Calculated properties

Q: What does HSE06 give for tetragonal ordered CdS0.2Te0.8 [I-4m2]?
A: The theoretical bandgap energy is 1.4 eV.

Task: estimate the HSE06 result for tetragonal Ca3PIBr2 [P4/mmm].
Answer: theoretical bandgap energy 2.3 eV

Q: What does TASK give for Ca2SnPtO6 [C2/m]?
A: The theoretical bandgap energy is 2.0 eV.

Task: estimate the r2SCAN+rVV10 result for orthorhombic Al2Ga4PAs5 [Pmm2].
Answer: theoretical bandgap energy 1.6 eV